Calculated properties

r²SCAN run on La2Cu2O5 [Pbam, No. 55], W-on-La substitution, substituted fraction x = 1/8 (remark: doubtful) finished: substitutional energy = 3.94 eV
PET-OMat-S (machine-learned potential) run on Ti4Co7Ge3Si3 [R3m], Ni substituting for Co (12-fold site), 1 in 14 finished: substitutional energy = -0.05 eV
PET-OMat-S+D3(BJ) (machine-learned potential) run on LuSBr [Pmmn, No. 59], Se-on-S substitution, substituted fraction x = 1/8 finished: substitutional energy = 0.68 eV
GGA-PBEsol run on YRh7 [Fm-3m, No. 225], Ru-on-Rh substitution (next to 12 Rh), substituted fraction x = 1/28 finished: substitutional energy = 0.05 eV
r²SCAN run on Y2NiN2 [I4/mmm, No. 139], Co-on-Ni substitution, substituted fraction x = 1/5 finished: substitutional energy = 0.36 eV
r2SCAN+SOC run on MgHfZn11 [P-1, No. 2], Al-on-Zn substitution (next to 10 Zn), substituted fraction x = 1/22 (remark: doubtful: it includes the strain energy of another functional's geometry) finished: substitutional energy = 0.15 eV
MACE-MPA-0 (machine-learned potential) run on copper germanium sulfide [Imm2, No. 44], Sn-on-Ge substitution, substituted fraction x = 1/5 finished: substitutional energy = 0.00 eV
HSE run on NiAs-type AlP [P63/mmc], Ru substituting for Al, 1 in 18 finished: substitutional energy = -0.14 eV